Calculated properties

[r²SCAN+rVV10] hydrogen-terminated Ge(001)-2×1 surface, neutral B atom on Ge's site, cell cross-section 1.28 nm² parallel to the surface: mean length of the B atom's bonds to the host (in the sixth atomic layer) = 2.14 Å, mean length of the B atom's bonds to the host (in the ninth atomic layer) = 2.14 Å, mean length of the B atom's bonds to the host (in the top atomic layer, without that site's H) = 2.09 Å
[r²SCAN+rVV10] H-covered 4H-SiC(000-1), neutral B atom on Si's site, 0.98 nm² cell: mean length of the B atom's bonds to the host (in the second atomic layer) = 1.73 Å, mean length of the B atom's bonds to the host (in the fourth atomic layer) = 1.76 Å, mean length of the B atom's bonds to the host (in the sixth atomic layer) = 1.77 Å